DFT results

rev-vdW-DF2 gives a bilayer of GaSe-type In2SSe (Se-In-In-S from the bottom) on GaSe-type In2SSe (S-In-In-Se from the bottom) midway between AbbA BaaB and AbbA CbbC stacking (stacking listed bottom to top, anions in uppercase) (remark: not checked against measurements; sensitive to the choice of valence shells) an energy relative to AbbA BaaB stacking of 15.21 meV per unit cell and an interlayer spacing between the facing atomic planes of 3.175 Å. HSE06-D3(BJ) on r2SCAN+rVV10 geometries predicts that the AbbA CbbC-stacked GaSe-type Ga2SSe bilayer, upper layer S-Ga-Ga-Se and lower layer Se-Ga-Ga-S from the bottom (stacking listed bottom to top, anions in uppercase) (remark: not checked against measurements; sensitive to the layer spacing, which this method didn't relax) has an energy relative to AbbA BaaB stacking of -3.84 meV per unit cell. r2SCAN+rVV10 gives a bilayer of GaSe-type GaInS2 (S-Ga-In-S from the bottom) on GaSe in AbbA AccA stacking (stacking notation starts at the bottom, capitals mark anions, common in-plane lattice imposed on the layers) (remark: not checked against measurements) an energy relative to AbbA BaaB stacking of 70.06 meV per unit cell, an interlayer spacing between the facing atomic planes of 3.900 Å and an electrostatic potential step (vacuum above minus below) of -362.3 mV. r2SCAN+rVV10 predicts that a bilayer of GaSe-type Ga2SSe (Se-Ga-Ga-S from the bottom) on GaSe in AbbA AccA stacking (stacking notation starts at the bottom, capitals mark anions, common in-plane lattice imposed on the layers) (remark: not checked against measurements) has an energy relative to AbbA BaaB stacking of 64.13 meV per unit cell, an interlayer spacing between the facing atomic planes of 3.946 Å and an electrostatic potential step (vacuum above minus below) of -220.9 mV.